We ran LDA on r2SCAN+rVV10 geometries on a short-circuited Ru(0001)/Hf0.5Zr0.5O2(111)/Ru(0001) capacitor with a polar Pca2_1 film (6 cation planes thick, ordered alloy, hcp Ru strained to fit the film, abrupt single-domain model, polarization counted from cubic fluorite, polarized from bottom to top, with one added H atom just above cation plane 4 from the bottom (by its place in the cubic fluorite), one per 45 Å², neutral cell) (remark: not checked against measurements) and found that its formation energy of the added H (relative to H2 at 0 K, uncorrected) is 0.42 eV.